Simulation summary

PBEsol run on YSc3AlN5 (No. 44) finished: mean atomic volume = 11.4 Å3/atom
PBEsol run on RbKPb2Bi2 (No. 156) finished: formation energy from the elements = -0.23 eV per atom